Simulation summary

[r2SCAN+rVV10] Ag2SrGeSe4 in I222: density ρ = 5.72 g cm⁻³, energy relative to competing phases = -7 meV/atom, cohesive energy per atom = 3.68 eV atom⁻¹
[r2SCAN] WAl in Pm-3m: density ρ = 11.58 g cm⁻³, energy relative to competing phases = 505 meV/atom, cohesive energy per atom = 5.42 eV atom⁻¹, density of states at the Fermi energy = 1.12 per eV per atom
[r2SCAN] GaZn5Rh6 in Cmmm: density ρ = 10.54 g cm⁻³, energy relative to competing phases = -2 meV/atom, cohesive energy per atom = 4.09 eV atom⁻¹, density of states at the Fermi energy = 0.38 per eV per atom
[r2SCAN] Sr2Sn3O8 in C2/m: density ρ = 5.64 g cm⁻³, energy relative to competing phases = 20 meV/atom, cohesive energy per atom = 5.10 eV atom⁻¹